Calculated properties

B₅As₃S₃ (space group No. 33) by r²SCAN+rVV10 → net spin moment 0.0 μ_B/atom
CoMnSi₄ (space group No. 123) by r²SCAN → net spin moment 0.0 μ_B/atom
ordered CaHg₀.₅Cd₀.₅Mo₂O₈ (space group No. 81) by r²SCAN+rVV10 → net spin moment 0.0 μ_B/atom
AlCeCaSiO₆ (space group No. 146) by r²SCAN+U (remark: the magnetic order is undecided) → net spin moment 0.1 μ_B/atom
HfZrSe4 (space group Pmc21) by r²SCAN+rVV10 → net spin moment 0.0 μ_B/atom
Ti₂MgN₃ (space group No. 71) by r²SCAN → net spin moment 0.0 μ_B/atom
Ni₂LiSi₂ (space group No. 139) by PBEsol → net spin moment 0.0 μ_B/atom
CuZn2GaS4 (space group I-42m) by r²SCAN → net spin moment 0.0 μ_B/atom
Sn₃NiCo (space group No. 164) by r²SCAN → net spin moment 0.0 μ_B/atom
Si₃P₄ (space group No. 121) by LAK → net spin moment 0.0 μ_B/atom
InLa₄NaGe₂Te₃ (space group No. 156) by r²SCAN → net spin moment 0.0 μ_B/atom
Ru₃Mg (space group No. 164) by r²SCAN → net spin moment 0.0 μ_B/atom
TiC₅₃ (space group No. 216) by HSE06 → net spin moment 0.0 μ_B/atom
Hg₃Cu (space group No. 193) by r²SCAN+D3 → net spin moment 0.0 μ_B/atom
MoNaK₂O₅ (space group No. 57) by r²SCAN+U → net spin moment 0.0 μ_B/atom
SnSbF₇ (space group No. 2) by r²SCAN → net spin moment 0.0 μ_B/atom